Calculated properties

GaAl2As3 in Cmc21 was studied in GFN1-xTB (tight binding), where its VRH shear modulus G equals 29.28 GPa, its Young's modulus E in the Hill approximation equals 76.08 GPa, its Poisson's ratio (Hill) equals 0.299, its calculated Vickers hardness (empirical relation) equals 4.421 GPa, its longitudinal wave speed cL in a polycrystal equals 4.875 km s⁻¹ and its S-wave velocity of the polycrystalline material equals 2.609 km s⁻¹.

Cu2Al2SeS3 in Pm was studied in DFT-PBEsol, where its mh* (harmonic average over directions) equals 0.917 m0, its VRH shear modulus G equals 7.19 GPa, its Young's modulus E in the Hill approximation equals 18.27 GPa, its highest Γ-point phonon frequency of the simulation cell equals 490.4 cm-1, its CuAlSe2–CuAlS2 mixing energy (P42/m endmembers as reference) equals 0.430 meV per atom and its Poisson's ratio (Hill) equals 0.271.

CaPtSi in P4/nmm was studied in DFT-PBEsol, where its mean atomic volume equals 19.9 Å³/atom.

Within rev-vdW-DF2, YTi2N3 in P-3m1 is found to have a heat of formation of -1.86 eV per atom.

Within DFT-PBEsol, Ca2Pd2Zn in Immm is found to have a ρ(300 K) of 8.4 uOhm cm.

Within DFT-PBEsol, Ru3Zn2Si in P2/m is found to have an electronic DOS in a window of about ±0.4 eV centered on the Fermi energy of 0.925 states/eV per atom.

Within BEEF-vdW, MgScPt in Cmcm ((001)-plane biaxial strain: -4.5%) is found to have a mean atomic volume of 18.4 Å³/atom.

aluminium monotelluride in Fm-3m (+0.75% [001] uniaxial strain) was studied in PET-OMAD-S (machine-learned potential), where its lowest Γ-point phonon frequency excluding acoustic modes (imaginary reported as negative) equals 143.6 cm-1.